Calculated properties

TlBO2 in R-3
functional: r²SCAN
density: 6.03 g/cm³
cohesive energy: 5.41 eV/atom

Rh₂(TeO₃)₃ in P6₃/m, No. 176
functional: r²SCAN
density: 4.53 g/cm³
energy above competing phases: 21 meV/atom
cohesive energy: 4.07 eV/atom

LiPr₂SbO₆ in P2₁/c, No. 14
functional: r²SCAN
energy of formation: -2.80 eV per atom

Ga₂Ge₂O₇ in P2₁/c, No. 14
functional: r²SCAN
hole mass in the heaviest direction: 14.47 mₑ
holes' distance to the next band at their edge: 0.06 eV
holes' least distance to the next band, among the states near their edge: 0.00 eV
distance from the holes' edge to the other spin's: 0.00 eV

LiCu₂SbS₄ in I-4, No. 82, (100) face
functional: r2SCAN+rVV10
surface energy: 0.63 J/m²

SrLaY₂NiBi₃S in R3m, No. 160
functional: r2SCAN+rVV10
density: 7.25 g/cm³
energy above competing phases: 81 meV/atom
cohesive energy: 4.66 eV/atom
states at Fermi level: 0.25 per eV per atom

Li₃Ca₂PN₄ in P-3m1, No. 164
functional: r²SCAN
energy of formation: -0.97 eV per atom

RbNaGe2O5 in P21/c
functional: r2SCANh
energy of formation: -1.91 eV per atom

Sc₂MgC in P3m1, No. 156, single oxygen impurity atom
functional: r²SCAN
heat of solution of O on C's site: -7.85 eV
heat of solution of O on C's site at saturation: -1.01 eV
change of volume by one atom of O on C's site: -11.6 Å³

BaSr3Ni4 in P3m1
functional: r²SCAN
remark: the magnetic order is undecided
largest atomic moment: 0.30 μB
magnetisation: 0.00 T
size of the spin polarisation at Fermi level: 3 %
lead of parallel spins over the best other order: -3 meV per magnetic atom

Ba2Gd2O5 in P4mm, (100) surface
functional: r2SCAN+rVV10
surface energy: 0.88 J/m²

Be₃(PO₄)₂ in Fdd2, No. 43
functional: HSE
volume: 9.9 Å³ per atom

LiSc₄Fe₃Ir₈ in Pm-3m, No. 221
functional: r²SCAN
net moment: 0.85 μB per atom

Hg8Cd7PdO16 in P-1
functional: HSE
density: 8.68 g/cm³
energy above competing phases: 27 meV/atom

CaMg₄Bi₂Te₂ in P-3m1, No. 164
functional: r2SCAN+rVV10
net moment: 0.00 μB per atom

La₃CuSnS₇ in P6₃, No. 173
functional: r²SCAN
density: 4.81 g/cm³
energy above competing phases: -34 meV/atom
cohesive energy: 5.08 eV/atom
lab value: density 4.922 g/cm³ (hexagonal, calculated from X-ray cell)